Calculated properties

- (001) CuCl2 surface, ligand transfer Cl* + H(Me2amd) → Me2amd* + HCl (Me2amd = N,N'-dimethylacetamidinate), which hands Me2amd to a top Cu atom (originally bonded to 4 Cl), surface area of 1.67 nm² per cell: HSE06-D3(BJ)//r²SCAN+rVV10 (remark: not checked against measurements; a lower magnetic state may exist; a surface atom is also pulled from its site; its electronic state is in doubt) final-state energy before desorption, relative to the separated reactants 1.88 eV
- non-crystalline silicon oxycarbide containing 9 atom % C but no H (simulation cell Si42C10O64), reaction Si-O + NH3 → Si-NH2 + H-O of one molecule with one Si-O bond, mean from a sample of 3 typical bonds: PBE0-D3(BJ) on r²SCAN+rVV10 geometries (remark: the same calculation in r2SCAN+rVV10 missed its lab check on reaction energies; the glass is a bond-switching model; at some sites the attacked bond doesn't fully break) ΔrE relative to the infinitely separated molecule and glass, negative if exoergic 0.87 eV
- hydrogenated a-SiCN containing 39 atom % H (Si36N22C28H54 supercell), reaction Si-H + HCl → Si-Cl + H2 of one molecule with one Si-H bond, for one typical Si–H bond of length 1.49 Å, with Si bound to 2 H and 2 C and the departing H bound to 1 Si: r²SCAN on r²SCAN+rVV10 geometries (remark: the same calculation in r2SCAN+rVV10 missed its lab check on reaction energies; the glass is a bond-switching model) final-state energy relative to the free reactant molecule and pristine glass (by-product in the gas phase, negative if exoergic) -0.78 eV
- surface reaction Mo(NH2)F6(ads) → Mo(NH)F6(ads) + H(ads) on the Mo/N-terminated (001) plane of β-Mo2N: optB88-vdW//rev-vdW-DF2 (remark: this method puts whole depositions too far uphill) reaction energy for separately adsorbed reactants and products 0.37 eV
- *SiH3F → *SiH2F + *H on Mo5Si3(110) (Si-terminated): r²SCAN+rVV10//rev-vdW-DF2 (remark: not checked against measurements) reaction energy for separately adsorbed reactants and products -0.70 eV
- a-Si3N4 slab terminated by NH2 (4.3 nm⁻²) and NH (4.3 nm⁻²), reaction Ru(tmm)(CO)3 → Ru(tmm)(CO)2* + CO (Ru(tmm)(CO)3 = tricarbonyl(trimethylenemethane)ruthenium) at a full inhibitor layer of butylamine (bound by BuNH2 → C4H11N*; 1.7 per nm²), A = 1.16 nm² per cell: ωB97M-V//r²SCAN+rVV10 (remark: not checked against measurements; its edge-sharing tetrahedra may be unusually reactive; one patch of a glass that a learned potential made; the reference layer relaxed to a lower form; the slab has a lower form) reaction energy with the products still adsorbed, referenced to the separated reactants -0.05 eV, energy of the separated products relative to the separated reactants 0.10 eV
- the reaction CH3N(CH3)CH2CN(CH3)CH3* + O* → CH3N(CH2)CH2CN(CH3)CH3* + OH* on Ni(111): optB88-vdW//rev-vdW-DF2 (remark: not checked against measurements) reaction energy for separately adsorbed reactants and products 0.15 eV
- the reaction SiCl2CH3* → CH3* + SiCl2* on Si-terminated ZrSi2(021) (axes c < a < b): rev-vdW-DF2 (remark: not checked against measurements) reaction energy for separately adsorbed reactants and products -0.24 eV
- Si(100)-(2×1), with one Br on each dimer atom, etch step (*Si)2SiBr2 → the surface without it + SiBr2(g) (SiBr2 leaving; once the site has reacted with 1 HBr), 1.18 nm² cell: RPBE//r²SCAN+rVV10 (remark: not checked against measurements; includes the strain of a crowded layer) ΔEr for forming the adsorbed products, before they desorb 0.80 eV
- dissociation of adsorbed CH3CHNCH3 into adsorbed CH3CNCH3 and H on the Al/Ir-terminated IrAl(110) surface: optB88-vdW//rev-vdW-DF2 (remark: not checked against measurements) reaction energy for separately adsorbed reactants and products -0.49 eV
- surface reaction CH3CH2I_ads → CH2CH2I_ads + H_ads on single-crystal Ir(111): rev-vdW-DF2 (remark: not checked against measurements) reaction energy for separately adsorbed reactants and products -0.15 eV
- CH2N* dissociation to HCN* and H* on C54-phase TiSi2(131) with mixed Si/Ti termination (indexed with a < b < c): r²SCAN+rVV10//rev-vdW-DF2 (remark: not checked against measurements; the surface itself rearranges) reaction energy for separately adsorbed reactants and products 0.83 eV